[r2SCAN+rVV10] monoclinic ordered MnSe1.5S0.5 in Pm: atomic volume = 20.2 Å3/atom